First-principles data

Compound	Symmetry	Theory	Calculated VBM–CBM gap [eV]
Zn5Se3STe	Cm	DFT-LDA	0.75